fluorite CdF2, biaxially strained by +2.4% in the (111) plane, cell otherwise fixed / DFT (LDA) / calculated energy gap 2.80 eV [measured: unstrained CdF2 (cubic fluorite, Fm-3m): band gap 8.0 eV]